First-principles data

Cu diffusion along the Σ5(310)[001] STGB in fcc Ir by PBEsol (remark: the same calculation in r2SCAN missed its lab check) => Em of the Cu–vacancy complex on Ir sites, ∥ [001] 1.47 eV, Em of the Cu–vacancy complex on Ir sites, ∥ [1-30] 1.50 eV, Cu interstitial(cy) migration barrier along [001] 1.82 eV, Cu interstitial(cy) migration barrier along [1-30] 1.77 eV